{"formula": "magnesium nitride Mg3N2", "sg": "P63/mmc, #194", "xc": "DD-RSH-CAM", "calculated band gap [eV]": 2.90, "experiment": "Mg3N2 (anti-bixbyite, Ia-3): band gap = 2.8 eV"}